| crystal | symmetry | system | method | remark | result |
|---|---|---|---|---|---|
| hexagonal Ir$_6$LaB$_4$ | P6/mmm | - | r²SCAN, Reuss's bound at 300 K | - | r2SCAN Reuss-averaged bulk modulus at 300 K 234.5 GPa |
| monoclinic VTi$_2$O$_5$ | C2/c | temperature: 300 | Boltzmann equation in PET-OMat, on a structure that the potential relaxed and DFT didn't | without scattering by spins | lattice contribution to the thermal conductivity along b at 300 K (Boltzmann transport, ML interatomic potential) 6.43 W/mK; κ$_L$ along c at 300 K (MLIP-BTE) 7.25 W/mK |